Simulation summary

At the r2SCAN+rVV10 level, the reaction O-GeH3* + O3 → O-GeH2(OOOH)* (oxidant's insertion; following O-H* + Ge2H6 → O-GeH3* + GeH4; the grafted Ge is bonded to one O of the surface; GeH3 = germyl) on α-cristobalite SiO2(101) with 4.9 single silanols per nm² (1.63 nm² cell) (remark: not checked against measurements) shows an adsorption energy before reaction (negative if bound) of -0.36 eV, a reaction energy (from the separated reactants to the product) of -3.10 eV and a reaction energy (from the separated reactants to the product, at the best site found) of -3.35 eV.
According to RPBE//r2SCAN+rVV10, the etch step (*Ge)2(*GeF)GeF + HF(g) → (*Ge)2GeF2 + *GeHF (HF breaking the Ge-Ge dimer bond) on F-terminated Ge(100)-(2×1) (one F per dimer atom) (simulation box with 1.28 nm² in-plane area) (remark: not checked against measurements) has an adsorption energy before reaction (negative if bound) of -0.14 eV.